Calculations on a near-interface Si vacancy at SiO2 on Si(001) (model 3) (2.0 Å into Si from interface 2, 4-fold Si-coordinated site) with DFT-r2SCAN (remark: one site in one model; one charge is only metastable; a nearby site is lower; a lower state of another sort isn't counted; the same calculation in HSE06 missed its lab check) yield an ε(+2/+1) − E_VBM, Si of -0.19 eV.
With TASK, we obtain for a Si dangling bond (backed by two Si and one O) with B in place of the Si near the interface of HfO2/SiO2 on Si(001) (at a depth of 0.6 Å in Si, measured from interface 1 between its upper (001) face and SiO2) (remark: one site in one model; one charge is only metastable; its depth differs with its charge; the same calculation in HSE06 missed its lab check) an ε(+1/0) − E_VBM, Si of -2.01 eV.